Simulation summary

## Ag$_{3}$Ti (P4/mmm, No. 123)
DFT (PBE) results
D(E) averaged from about 0.2 eV below to about 0.2 eV above E$_{F}$: 0.853 states/eV per atom
mean Fermi speed: 3.628 10⁵ m/s

## TiCuAg (P3m1, No. 156)
DFT (PBEsol) results
D(E) averaged from about 0.2 eV below to about 0.2 eV above E$_{F}$: 0.830 states/eV per atom
mean Fermi speed: 3.371 10⁵ m/s
shear modulus (VRH average): 29.78 GPa
Hill Young's modulus E$_{H}$: 82.84 GPa
elastic stiffness c11: 173.7 GPa
elastic stiffness c12: 98.88 GPa